Simulation summary

| Crystal | System | Theory | Remark | q_Bader(Bi) [e] | Bader region volume of the Bi atom [Å³] | Magnetic moment on Bi [μ_B] | Nearest-neighbor distance of Bi [Å] |
|---|---|---|---|---|---|---|---|
| Bi_Zr substitutional defect in amorphous Ni50Zr50 | mean value over the sites sampled | DFT-r2SCAN | a learned potential made the glass | -0.60 | 25.1 | 0 | 2.64 |